## initially adsorbate-free Mo(110) slab with N added at an areal density of 10.7 nm⁻², recoil ejection of N from the surface, PKA: N with 3 N–Mo bonds to the surface, depth from topmost atom: 0.33 Å, E_PKA = 10.2 eV, direction: outward normal, cell: 0.84 nm², temperature: 0 K, one trajectory
r2SCAN molecular dynamics results
site-projected magnetic moment of the N (atomic spheres) at 4.63 fs: 0.00 Bohr magnetons
site-projected magnetic moment of the N (atomic spheres) at 9.69 fs: 0.00 Bohr magnetons
site-projected magnetic moment of the N (atomic spheres) at 14.42 fs: 0.73 Bohr magnetons
site-projected magnetic moment of the N (atomic spheres) at 20.76 fs: 1.20 Bohr magnetons
site-projected magnetic moment of the N (atomic spheres) at 27.67 fs: 1.39 Bohr magnetons
site-projected magnetic moment of the N (atomic spheres) at 36.48 fs: 1.56 Bohr magnetons

## initially adsorbate-free Cu(111) slab with N added at an areal density of 13.7 nm⁻², recoil ejection of N from the surface, outermost surface N, 4-fold coordinated to Cu, one run after a 6.271 eV kick straight out along the normal, lateral cell area 0.66 nm², 0 K
r2SCAN molecular dynamics results
remark: may be off, as the trajectory didn't conserve energy well
site-projected magnetic moment of the N (atomic spheres) at 93.74 fs: 1.91 Bohr magnetons